compound & case & theory & remark & result \\
\hline
gas-phase reaction Hhfac → CF3CCC(CF3)O + H2O & Hhfac: hexafluoroacetylacetone (enol), hfac: hexafluoroacetylacetonate & RPBE//PBE0-D3(BJ) & not checked against measurements & molar reaction enthalpy at 298 K 177.8 kJ mol⁻¹ \\
gas-phase reaction Sb(OtBu)3 + H2O → Sb(OH)(OtBu)2 + tBuOH & - & r2SCAN-D4//PBE0-D3(BJ) & not checked against measurements & enthalpy change of the reaction at 298 K -0.3 kJ mol⁻¹ \\
gas-phase protolysis Ir(C2H4)2Cp + HI → Ir(C2H4)2I + CpH & - & PW6B95-D3(BJ)//ωB97X-D3(BJ) & the same calculation in ωB97M-V missed its lab check on transition metals' reaction enthalpies & ΔH of reaction at 298 K 90.4 kJ mol⁻¹ \\
gas-phase reaction Al(C2H5)Br2 → AlBr2 + C2H5 & - & ωB97M(2)//PBE0-D3(BJ) & not checked against measurements & molar reaction enthalpy at 298 K 325.3 kJ mol⁻¹ \\
gas-phase reaction Rh(hfac)(CO)2 + NH3 → Rh(NH2)(CO)2 + Hhfac & hfac: hexafluoroacetylacetonato & ωB97M-V//PBE0-D3(BJ) & not checked against measurements & enthalpy change of the reaction at 298 K 174.1 kJ mol⁻¹; Gibbs free energy of reaction at 298 K and 1 bar 157 kJ mol⁻¹; Gibbs free energy of reaction at 500 K and 1 bar 144 kJ mol⁻¹; Gibbs free energy of reaction at 700 K and 1 bar 131 kJ mol⁻¹ \\
the gas-phase reaction Bi(NEt2)3 + H2O → Bi(NEt2)2(OH) + HNEt2 & - & r2SCAN-D4//PBE0-D3(BJ) & not checked against measurements & enthalpy change of the reaction at 298 K -35.6 kJ mol⁻¹ \\
gas-phase addition pathway from RuO₄ + H₂ to RuH(O)₃(OH) & - & r2SCAN-D4//ωB97X-D3(BJ) & not checked against measurements; a species has a lower, rearranged form & ΔH of reaction at 298 K 63.2 kJ mol⁻¹ \\
gas-phase silylation Co(acac)2 + SiH4 → Co(SiH3)(acac) + Hacac & Hacac: acetylacetone (enol), acac: acetylacetonate & PBE0-D3(BJ)//ωB97X-D3(BJ) & not checked against measurements & ΔH of reaction at 298 K 160.1 kJ mol⁻¹ \\
gas-phase addition pathway from MoO₂Cl₂ + HCl to MoO(OH)Cl₃ & - & ωB97M-V//ωB97X-D3(BJ) & not checked against measurements & ΔH of reaction at 298 K 11.7 kJ mol⁻¹; molar Gibbs energy change on reaction at 100 °C and a pressure of 1 bar 61.9 kJ mol⁻¹; molar Gibbs energy change on reaction at 200 °C and a pressure of 1 bar 75.8 kJ mol⁻¹; molar Gibbs energy change on reaction at 300 °C and a pressure of 1 bar 89.7 kJ mol⁻¹; molar Gibbs energy change on reaction at 400 °C and a pressure of 1 bar 103.5 kJ mol⁻¹ \\
gas-phase reaction WI6 + H2O → WI5(OH) + HI & - & PBE0-D3(BJ) & not checked against measurements & enthalpy change of the reaction at 298 K 2.8 kJ mol⁻¹; entropy of reaction, ΔS_rxn (T = 298 K, P = 1 bar) 20 J/(mol K) \\
gas-phase reaction InH2(tBu) → InH + isobutane & - & ωB97M-V//PBE0-D3(BJ) & not checked against measurements & enthalpy change of the reaction at 298 K -35.9 kJ mol⁻¹; Gibbs free energy of reaction at 298 K and 1 bar -71 kJ mol⁻¹; Gibbs free energy of reaction at 500 K and 1 bar -95 kJ mol⁻¹; Gibbs free energy of reaction at 700 K and 1 bar -118 kJ mol⁻¹ \\
gas-phase abstraction from MoF₅ by CH₃ to form MoF₄ and CH₃F & - & r2SCAN-D4//ωB97X-D3(BJ) & the same calculation in ωB97M-V missed its lab check on transition metals' reaction enthalpies & ΔH of reaction at 298 K -17.5 kJ mol⁻¹ \\
the gas-phase reaction BMe2(OiPr) → BHMe2 + Me2CO & - & r2SCAN-D4//PBE0-D3(BJ) & not checked against measurements & enthalpy change of the reaction at 298 K 191.5 kJ mol⁻¹ \\
the gas-phase reaction SeH(OMe) → Se + MeOH & - & ωB97M-V//PBE0-D3(BJ) & not checked against measurements & enthalpy change of the reaction at 298 K 88.8 kJ mol⁻¹; Gibbs free energy of reaction at 298 K and 1 bar 54 kJ mol⁻¹; Gibbs free energy of reaction at 500 K and 1 bar 31 kJ mol⁻¹; Gibbs free energy of reaction at 700 K and 1 bar 8 kJ mol⁻¹ \\
gas-phase reaction Al(C2H5)Cl2 → Al(C2H5)Cl + Cl & - & CCSD(T)//PBE0-D3(BJ) & not checked against measurements & molar reaction enthalpy at 298 K 492.9 kJ mol⁻¹ \\
gas-phase reaction AlEt3 → AlHEt2 + C2H4 & - & ωB97M-V//PBE0-D3(BJ) & not checked against measurements & enthalpy change of the reaction at 298 K 120.7 kJ mol⁻¹; Gibbs free energy of reaction at 298 K and 1 bar 74 kJ mol⁻¹; Gibbs free energy of reaction at 500 K and 1 bar 40 kJ mol⁻¹; Gibbs free energy of reaction at 700 K and 1 bar 6 kJ mol⁻¹ \\